DFT results

| compound | space group | method | result |
|---|---|---|---|
| NaI·2H2O | P-1 | r²SCAN+rVV10 | root mean square displacement (RMSD) of Na along the crystallographic a axis at 298 K 0.184 Å; root mean square displacement (RMSD) of Na along the crystallographic b axis at 298 K 0.189 Å; root mean square atomic displacement (Na, ∥ c, 298 K) 0.199 Å; root mean square displacement (RMSD) of O along the crystallographic a axis at 298 K 0.198 Å; root mean square displacement (RMSD) of O along the crystallographic b axis at 298 K 0.212 Å; root mean square atomic displacement (O, ∥ c, 298 K) 0.200 Å |
| Cs4H10Mg3 | Cmce | r2SCAN | root mean square displacement (RMSD) of H along the crystallographic a axis at 298 K 0.181 Å; root mean square displacement (RMSD) of H along the crystallographic b axis at 298 K 0.178 Å; root mean square atomic displacement (H, ∥ c, 298 K) 0.185 Å |
| SrVHO2 | P4/mmm | r2SCAN | root mean square atomic displacement (Sr, ∥ c, 298 K) 0.075 Å; √⟨u_⊥c²⟩ of Sr at 298 K 0.077 Å; root mean square atomic displacement (V, ∥ c, 298 K) 0.062 Å; √⟨u_⊥c²⟩ of V at 298 K 0.055 Å; root mean square atomic displacement (O, ∥ c, 298 K) 0.093 Å; √⟨u_⊥c²⟩ of O at 298 K 0.070 Å |
| Al2Ba3N4 | Pnna | r2SCAN | root mean square displacement (RMSD) of N along the crystallographic a axis at 298 K 0.106 Å; root mean square displacement (RMSD) of N along the crystallographic b axis at 298 K 0.083 Å; root mean square atomic displacement (N, ∥ c, 298 K) 0.103 Å |
| F4Na2OV | C2/c | r²SCAN+U | root mean square displacement (RMSD) of Na along the crystallographic a axis at 298 K 0.125 Å; root mean square displacement (RMSD) of Na along the crystallographic b axis at 298 K 0.140 Å; root mean square atomic displacement (Na, ∥ c, 298 K) 0.116 Å; root mean square displacement (RMSD) of V along the crystallographic a axis at 298 K 0.094 Å; root mean square displacement (RMSD) of V along the crystallographic b axis at 298 K 0.108 Å; root mean square atomic displacement (V, ∥ c, 298 K) 0.089 Å |
| perovskite yttrium chromite | - | r²SCAN+U | root mean square displacement (RMSD) of O along the crystallographic a axis at 298 K 0.069 Å; root mean square displacement (RMSD) of O along the crystallographic b axis at 298 K 0.072 Å; root mean square atomic displacement (O, ∥ c, 298 K) 0.071 Å |
| Zr5Sb3As | P63/mcm | r2SCAN | root mean square atomic displacement (Zr, ∥ c, 298 K) 0.081 Å; √⟨u_⊥c²⟩ of Zr at 298 K 0.074 Å; root mean square atomic displacement (Sb, ∥ c, 298 K) 0.080 Å; √⟨u_⊥c²⟩ of Sb at 298 K 0.069 Å; root mean square atomic displacement (As, ∥ c, 298 K) 0.082 Å; √⟨u_⊥c²⟩ of As at 298 K 0.073 Å |
| Li4O6RuTc | C2 | r2SCAN | root mean square displacement (RMSD) of Li along the crystallographic a axis at 298 K 0.143 Å; root mean square displacement (RMSD) of Li along the crystallographic b axis at 298 K 0.108 Å; root mean square atomic displacement (Li, ∥ c, 298 K) 0.137 Å; root mean square displacement (RMSD) of Ru along the crystallographic a axis at 298 K 0.056 Å; root mean square displacement (RMSD) of Ru along the crystallographic b axis at 298 K 0.054 Å; root mean square atomic displacement (Ru, ∥ c, 298 K) 0.061 Å |
| AsGaO6Sn | P-31c | r2SCAN | root mean square atomic displacement (O, ∥ c, 298 K) 0.068 Å; √⟨u_⊥c²⟩ of O at 298 K 0.063 Å |
| ordered Ba1.5Sr1.5BiN | P63/mmc | r²SCAN+rVV10 | root mean square atomic displacement (N, ∥ c, 298 K) 0.093 Å; √⟨u_⊥c²⟩ of N at 298 K 0.101 Å |
| BNNb2 | Cmcm | r2SCAN | root mean square displacement (RMSD) of Nb along the crystallographic a axis at 298 K 0.049 Å; root mean square displacement (RMSD) of Nb along the crystallographic b axis at 298 K 0.048 Å; root mean square atomic displacement (Nb, ∥ c, 298 K) 0.048 Å; root mean square displacement (RMSD) of B along the crystallographic a axis at 298 K 0.058 Å; root mean square displacement (RMSD) of B along the crystallographic b axis at 298 K 0.069 Å; root mean square atomic displacement (B, ∥ c, 298 K) 0.057 Å |
| Li4MoO5 | P-1 | r2SCAN | root mean square displacement (RMSD) of Li along the crystallographic a axis at 298 K 0.117 Å; root mean square displacement (RMSD) of Li along the crystallographic b axis at 298 K 0.128 Å; root mean square atomic displacement (Li, ∥ c, 298 K) 0.122 Å; root mean square displacement (RMSD) of Mo along the crystallographic a axis at 298 K 0.067 Å; root mean square displacement (RMSD) of Mo along the crystallographic b axis at 298 K 0.079 Å; root mean square atomic displacement (Mo, ∥ c, 298 K) 0.063 Å |
| Al2MgTe4 | I-42m | r²SCAN+rVV10 | root mean square atomic displacement (Mg, ∥ c, 298 K) 0.125 Å; √⟨u_⊥c²⟩ of Mg at 298 K 0.134 Å; root mean square atomic displacement (Al, ∥ c, 298 K) 0.123 Å; √⟨u_⊥c²⟩ of Al at 298 K 0.114 Å; root mean square atomic displacement (Te, ∥ c, 298 K) 0.117 Å; √⟨u_⊥c²⟩ of Te at 298 K 0.116 Å |
| AuNSr2 | Cmcm | r2SCAN | root mean square displacement (RMSD) of N along the crystallographic a axis at 298 K 0.100 Å; root mean square displacement (RMSD) of N along the crystallographic b axis at 298 K 0.103 Å; root mean square atomic displacement (N, ∥ c, 298 K) 0.103 Å |
| Al4B2CoO10 | P21/c | r²SCAN+U | root mean square displacement (RMSD) of Co along the crystallographic a axis at 298 K 0.065 Å; root mean square displacement (RMSD) of Co along the crystallographic b axis at 298 K 0.057 Å; root mean square atomic displacement (Co, ∥ c, 298 K) 0.065 Å; root mean square displacement (RMSD) of Al along the crystallographic a axis at 298 K 0.055 Å; root mean square displacement (RMSD) of Al along the crystallographic b axis at 298 K 0.057 Å; root mean square atomic displacement (Al, ∥ c, 298 K) 0.053 Å |
| CuGePS | R3m | r2SCAN | root mean square atomic displacement (S, ∥ c, 298 K) 0.082 Å; √⟨u_⊥c²⟩ of S at 298 K 0.093 Å |